Simulation summary

crystal	system	experiment	theory	remark	calculated minimum direct band gap [eV]
NaCl-type CdSe	+2.4% biaxial strain in the (110) plane, other dimensions held	unstrained CdSe (P63mc): band gap = 1.8 eV (295 K)	hybrid DFT (HSE06)	doubtful	1.411